{"formula": "FePt2Ni6", "sg": "C2/m", "case": "(001) surface, 14.4 Å film", "xc": "HSE06 hybrid DFT", "theoretical band gap [eV]": 0.00}
{"formula": "monoclinic RhBr3", "sg": "C2/m, monoclinic", "case": "ultrathin sheet, 4 layers", "xc": "r²SCAN+D3(BJ)", "theoretical band gap [eV]": 1.50}
{"formula": "monoclinic ReMo2WSe8", "sg": "Pm, monoclinic", "case": "ultrathin sheet, 1 layer", "xc": "TM", "theoretical band gap [eV]": 0.00}
{"formula": "tetragonal Zr5Te4 (101) surface", "sg": "I4/m, tetragonal", "case": "14.3 Å film", "xc": "HSE06 hybrid DFT", "theoretical band gap [eV]": 0.00}
{"formula": "orthorhombic VMoW2O8", "sg": "Cmm2, orthorhombic", "xc": "GGA-PBEsol", "theoretical band gap [eV]": 0.00}
{"formula": "orthorhombic AgRu5Sc6 (001) surface", "sg": "Immm, orthorhombic", "case": "20.2 Å film", "xc": "WC", "theoretical band gap [eV]": 0.00}
{"formula": "monoclinic Cu2MgSiSe3Te (010) surface", "sg": "Cm, monoclinic", "case": "16.3 Å film", "xc": "HSE06 hybrid DFT", "theoretical band gap [eV]": 2.37}
{"formula": "monoclinic CdZn5S5Se", "sg": "P2, monoclinic", "xc": "HSE06 hybrid DFT", "theoretical band gap [eV]": 2.80}
{"formula": "InGa4AlSb6", "sg": "Cm", "case": "(010) surface, 6.5 Å film", "xc": "HISS+SOC", "theoretical band gap [eV]": 1.21}
{"formula": "BaMgBiH", "sg": "P3m1", "case": "(11-20) surface, 12.0 Å film", "xc": "HISS", "theoretical band gap [eV]": 1.92}
{"formula": "tetragonal GaGe2Bi (110) surface", "sg": "I-42d, tetragonal", "case": "4.2 Å film", "xc": "r2SCAN meta-GGA", "theoretical band gap [eV]": 0.00}
{"formula": "monoclinic ordered AgAl0.75Ga0.25Te2", "sg": "Cm, monoclinic", "xc": "r2SCAN meta-GGA", "theoretical band gap [eV]": 0.00}